Computed values

With r2SCAN+U, we obtain for Ba4CoTa10O30 in No. 44 a ⟨q_Bader⟩(Ba) of 1.65 e, a ⟨q_Bader⟩(Co) of 1.42 e, a ⟨q_Bader⟩(Ta) of 3.06 e and a ⟨q_Bader⟩(O) of -1.29 e.